r²SCAN run on amorphous In-Zn-O with In:Zn = 1:2, O atom (bonded to 1 In and 3 Zn; 2.76 Å from the defect) at an O vacancy holding one H (charge +1; as H on metal; the missing O was bonded to 2 In and 2 Zn; nearest metals Zn at 1.9 Å, In at 2.1 Å, In at 2.2 Å, Zn at 2.7 Å and Zn at 3.4 Å) (remark: such values missed their lab check; a learned potential made the glass; includes a lasting rearrangement of the glass; the sign means little, as η is near 1) finished: NQCC C_Q for ¹⁷O = -1.50 MHz, electric-field-gradient (EFG) asymmetry η = 0.94
r²SCAN run on amorphous Ga-Zn-O with Ga:Zn = 1:1, O atom (bonded to 2 Ga and 1 Zn; 3.80 Å from the defect) at an O vacancy holding two H (charge +2; as one H on metal and a hydroxyl; the missing O was bonded to 2 Ga and 1 Zn; nearest metals Ga at 1.9 Å, Ga at 1.9 Å, Ga at 3.5 Å, Zn at 3.8 Å and Ga at 3.8 Å) (remark: such values missed their lab check; a learned potential made the glass; includes a lasting rearrangement of the glass) finished: NQCC C_Q for ¹⁷O = 5.18 MHz, electric-field-gradient (EFG) asymmetry η = 0.56
r²SCAN run on amorphous 3:2:1 indium-gallium-zinc oxide, O atom (bonded to 1 In and 2 Ga; to 2 In and 2 Ga without the defect; 2.97 Å from the defect) at an O vacancy holding one H (charge -1; as H on metal; the missing O was bonded to 1 In, 1 Ga and 1 Zn; nearest metals In at 1.9 Å, Ga at 2.0 Å, Zn at 2.4 Å, In at 2.5 Å and Ga at 3.0 Å) (remark: such values missed their lab check; a learned potential made the glass; it may ionize in a larger cell; metals trap two of the electrons, and in HSE06 such forms are almost never as stable as charge +1; includes a lasting rearrangement of the glass) finished: NQCC C_Q for ¹⁷O = 4.14 MHz, electric-field-gradient (EFG) asymmetry η = 0.64
HSE06 on r2SCAN geometries run on amorphous In-Zn-O with In:Zn = 2:1, O atom (bonded to 2 In and 2 Zn at 1.93 to 2.30 Å), sample 8, generated by quenching, no defect introduced (remark: such values missed their lab check; a learned potential made the glass; the sign means little, as η is near 1) finished: NQCC C_Q for ¹⁷O = -2.69 MHz
r²SCAN run on amorphous Ga-Zn-O with Ga:Zn = 5:1, O atom (bonded to 3 Ga at 1.85 to 1.99 Å), sample 5, generated by quenching, no defect introduced (remark: such values missed their lab check; a learned potential made the glass) finished: NQCC C_Q for ¹⁷O = 6.33 MHz, electric-field-gradient (EFG) asymmetry η = 0.19
HSE06 on r2SCAN geometries run on amorphous In-Ga-O with In:Ga = 1:2, O atom (bonded to 2 In and 2 Ga; 2.78 Å from the defect) at an O vacancy holding two H (charge +2; as one H on metal and a hydroxyl; the missing O was bonded to 3 Ga; nearest metals Ga at 2.0 Å, Ga at 2.1 Å, Ga at 2.3 Å, Ga at 2.8 Å and Ga at 3.1 Å) (remark: such values missed their lab check; a learned potential made the glass) finished: NQCC C_Q for ¹⁷O = 2.07 MHz
HSE06 on r2SCAN geometries run on amorphous 1:3:2 indium-gallium-zinc oxide, O atom (bonded to 2 Ga and 1 Zn; 2.49 Å from the defect) at an O vacancy with one H 3.9 Å away (charge -1; as H on metal; the missing O was bonded to 2 Ga and 1 Zn; the metals nearest to the vacant site are Zn at 1.2 Å, Ga at 1.8 Å, Ga at 2.2 Å, Zn at 3.1 Å and Zn at 3.6 Å) (remark: such values missed their lab check; a learned potential made the glass; metals trap two of the electrons, and in HSE06 such forms are almost never as stable as charge +1; includes a lasting rearrangement of the glass) finished: NQCC C_Q for ¹⁷O = 6.13 MHz
HSE06 on r2SCAN geometries run on amorphous 2:1:2 indium-gallium-zinc oxide, O atom (bonded to 2 In and 2 Zn; 3.37 Å from the defect) at interstitial H (charge +1; as a hydroxyl; nearest metals In at 2.6 Å, Zn at 2.7 Å, In at 2.7 Å, Ga at 2.7 Å and In at 3.0 Å) (remark: such values missed their lab check; a learned potential made the glass) finished: NQCC C_Q for ¹⁷O = -1.22 MHz
r²SCAN run on amorphous In-Ga-O with In:Ga = 1:5, O atom (bonded to 3 Ga; 3.58 Å from the defect) at an O vacancy (charge 0; the missing O was bonded to 3 Ga; nearest metals Ga at 1.5 Å, Ga at 1.7 Å, Ga at 1.9 Å, Ga at 3.6 Å and Ga at 3.6 Å) (remark: such values missed their lab check; a learned potential made the glass) finished: NQCC C_Q for ¹⁷O = 6.19 MHz, electric-field-gradient (EFG) asymmetry η = 0.54
HSE06 on r2SCAN geometries run on amorphous In-Ga-Zn oxide (In:Ga:Zn = 5:1:6), O atom (bonded to 2 In and 2 Zn; to 1 In and 3 Zn without the defect; 2.50 Å from the defect) at an O vacancy (charge +2; the missing O was bonded to 1 In and 2 Zn; nearest metals In at 2.2 Å, Zn at 2.7 Å, Zn at 2.8 Å, Zn at 2.8 Å and Zn at 3.0 Å) (remark: such values missed their lab check; a learned potential made the glass; includes a lasting rearrangement of the glass) finished: NQCC C_Q for ¹⁷O = -3.05 MHz
HSE06 on r2SCAN geometries run on amorphous In-Ga-O with In:Ga = 2:1, O atom (bonded to 2 In and 1 Ga at 1.83 to 2.22 Å), sample 3, generated by quenching, no defect introduced (remark: such values missed their lab check; a learned potential made the glass) finished: NQCC C_Q for ¹⁷O = 5.31 MHz
LAK on r2SCAN geometries run on amorphous 2:3:1 indium-gallium-zinc oxide, O atom (bonded to 3 Ga; 2.73 Å from the defect) at an O vacancy (charge 0; the missing O was bonded to 2 Ga and 1 Zn; nearest metals Ga at 1.6 Å, Ga at 1.7 Å, Zn at 2.7 Å, Ga at 3.4 Å and Zn at 3.5 Å) (remark: such values missed their lab check; a learned potential made the glass) finished: NQCC C_Q for ¹⁷O = 5.01 MHz